DFT results

Q: What does DFT-PBEsol give for tetragonal Ti4Ru5Ge [P4/mmm, tetragonal] (remark: doubtful)?
A: The density of electronic states g(E) within roughly 0.2 eV on either side of the Fermi level is 0.235 states/eV per atom.

Q: What does DFT-r2SCAN give for the (10-10) surface of Pd6Sb2P [P-62m] (6.0 Å film)?
A: The density of electronic states g(E) within roughly 0.2 eV on either side of the Fermi level is 0.323 states/eV per atom.

Task: estimate the optPBE-vdW result for the (001) surface of YZr5In6 [Immm] (13.4 Å film).
Answer: density of electronic states g(E) within roughly 0.2 eV on either side of the Fermi level 0.920 states/eV per atom

Q: What does r2SCAN+SOC give for the (110) surface of BaCa [P4/nmm] (9.9 Å film)?
A: The density of electronic states g(E) within roughly 0.2 eV on either side of the Fermi level is 1.397 states/eV per atom.

Q: What does MS0 give for the (11-20) rhombohedral Ag6Al surface [R-3, rhombohedral] (slab thickness = 3.8 Å) (remark: doubtful)?
A: The density of electronic states g(E) within roughly 0.2 eV on either side of the Fermi level is 0.309 states/eV per atom.

Q: What does DFT-r2SCAN give for MgNbCo2 [P4/mmm]?
A: The density of electronic states g(E) within roughly 0.2 eV on either side of the Fermi level is 0.515 states/eV per atom, the Fermi velocity averaged over the Fermi surface is 3.658 10⁵ m/s, the spin polarization ratio near the Fermi energy is 42.07 % and the maximum site-projected spin moment is 0.988 Bohr magnetons.

Q: What does DFT-PBEsol give for the (0 0 1) LuFeO3 orthoferrite surface (slab thickness = 10.1 Å)?
A: The density of electronic states g(E) within roughly 0.2 eV on either side of the Fermi level is 0.441 states/eV per atom, the spin polarization ratio near the Fermi energy is -99.90 % and the maximum site-projected spin moment is 3.486 Bohr magnetons.

Q: What does DFT-r2SCAN give for the (10-10) surface of Ta2CoAl3 [P63/mmc] (8.8 Å film)?
A: The density of electronic states g(E) within roughly 0.2 eV on either side of the Fermi level is 0.508 states/eV per atom.